First-principles data

Calculations on triclinic BiTcO₅ in P-1, no. 2 with r²SCAN+rVV10 yield an energy of formation of -1.47 eV/atom.
With derived from HSE06 and from a hydrogen-like model (on r²SCAN's band mass), we obtain for a B dopant on a Si site (B_Si) in tetragonal BeCdSi₂As₄ in I-4, no. 82 a distance of the dopant's acceptor level from the nearer band edge of 0.03 eV.
With r²SCAN+rVV10, we obtain for orthorhombic Ba₂SiS₃F₂ in Pnma, no. 62 a density of 4.09 g/cm³, an energy above competing phases of 17 meV/atom and a cohesive energy of 5.14 eV/atom.
Calculations on a (103)-oriented tetragonal Zr₄NiGe surface in I422, no. 97 (ISPIN = 1) with DFT-PBEsol yield a surface energy of 2.03 J/m2.
With DFT-HSE06, we obtain for cubic ThTe₃O₈ in Ia-3, no. 206 an energy of formation of -1.70 eV/atom.
Calculations on La4Cu3WO12 in P21/c with r²SCAN+U yield an energy of formation of -2.62 eV/atom.
With r²SCAN+rVV10, we obtain for La2O in P4/mmm a bulk modulus of 77 GPa.
Calculations on NaAgMgSiO4 in Pc with DFT-r2SCAN yield a density of 4.02 g/cm³, an energy above competing phases of 25 meV/atom and a cohesive energy of 5.02 eV/atom.